When InAl3P4 (P3m1) is calculated with DSH, the calculated bandgap energy is 2.36 eV.